With rev-vdW-DF2, we obtain for the band of the antisymmetric N-H stretch of weakly hydrogen-bonded NH2 bonded to Hf and Si (one mode per cell) at the reacting site after the step N-H* + HfBr4 → N-HfBr3* + HBr on β-Si3N4(0001) with 6.0 NH2 and 6.0 NH per nm² (1.5 nm² cell) (remark: the product may have lower forms) a mean length of the stretching bonds of 1.025 Å.